DFT results

We ran SCAN on Sc3InN4 in P-43m and found that its mixing enthalpy with respect to F$\bar{4}$3m ScN and F$\bar{4}$3m InN is -1.442 meV/atom.